First-principles data

Crystal & Space group & Case & Theory & Remark & Result \\
\hline
SrTiB$_4$ & Cmmm & - & r2SCAN & - & DOS within ~0.4 eV of E$_F$ 0.310 states/eV per atom \\
ZrVS$_4$ & Pc & - & PBEsol & - & DOS within ~0.4 eV of E$_F$ 0.314 states/eV per atom; spin polarization near the Fermi level 78.98 %; highest spin moment of any atom 1.020 Bohr magnetons \\
HfZrGe2As2 & P4mm & neutral As vacancy (5-fold site), 24-atom cell & PBEsol & - & DOS within ~0.4 eV of E$_F$ 0.394 states/eV per atom \\
MgSc2ZrO & P2/m & F substituting for O, 1 in 6 & r2SCAN & - & DOS within ~0.4 eV of E$_F$ 0.644 states/eV per atom \\
Ta$_2$IrGa$_3$ & P6$_3$/mmc & neutral gallium-site vacancy, 36 atoms per supercell & PBEsol & doubtful: the average over energy may be far from the value at the Fermi level itself, and can even change the other way & DOS within ~0.4 eV of E$_F$ 0.527 states/eV per atom \\
Pd$_{12}$Se$_{15}$Cl & Pm & - & HISS & - & DOS within ~0.4 eV of E$_F$ 0.338 states/eV per atom \\
YZrN$_2$ & R$\bar{3}$m & titanium replacing zirconium, 1/7 substitution & HISS & - & DOS within ~0.4 eV of E$_F$ 0.188 states/eV per atom \\
La$_2$Ir$_3$PdAl$_4$ & P$\bar{4}$m2 & platinum replacing palladium, 1/4 substitution & r2SCAN & - & DOS within ~0.4 eV of E$_F$ 0.598 states/eV per atom \\
E-phase TiNiSi & - & - & SOGGA & - & DOS within ~0.4 eV of E$_F$ 0.542 states/eV per atom \\
Pt3In7 & Im-3m & Mn substituting for Pt, 1 in 12 & HSE06 & - & DOS within ~0.4 eV of E$_F$ 0.225 states/eV per atom; spin polarization near the Fermi level -14.19 %; highest spin moment of any atom 4.233 Bohr magnetons \\
MnFeGe & Pmmn & - & r²SCAN+rVV10 & - & DOS within ~0.4 eV of E$_F$ 0.474 states/eV per atom; spin polarization near the Fermi level -32.85 %; highest spin moment of any atom 3.359 Bohr magnetons \\
Mg3AgIn & Pm-3m & neutral Ag-on-In antisite, 30-atom cell & HSE06 & - & DOS within ~0.4 eV of E$_F$ 0.286 states/eV per atom \\
Ca$_2$MgPd$_3$As$_4$ & P$\bar{4}$m2 & gold replacing palladium (4-fold site), 1/12 substitution & HSE06 & - & DOS within ~0.4 eV of E$_F$ 0.295 states/eV per atom \\
Fe$_2$Pd$_7$ & Fmmm & neutral hydrogen interstitial defect, 27 atoms per supercell & PBEsol & - & DOS within ~0.4 eV of E$_F$ 0.814 states/eV per atom; spin polarization near the Fermi level -41.06 %; total spin moment per cell 25.97 Bohr magnetons; highest spin moment of any atom 3.241 Bohr magnetons \\
Zr6N5O & C2/m & - & HISS & - & DOS within ~0.4 eV of E$_F$ 0.285 states/eV per atom \\
GdCu$_5$ & F$\bar{4}$3m & - & EV93 & - & DOS within ~0.4 eV of E$_F$ 0.477 states/eV per atom; spin polarization near the Fermi level -7.87 %; highest spin moment of any atom 6.805 Bohr magnetons \\